Calculated properties

With r2SCAN meta-GGA, we obtain for an O atom (bonded to 2 In and 1 Ga at 1.95 to 2.13 Å) in a-InGaZnO4 (defect-free, melt-quenched sample 8) (remark: such values missed their lab check; a learned potential made the glass) a quadrupole coupling C_Q of ¹⁷O of 2.89 MHz and a field-gradient asymmetry η of 0.50.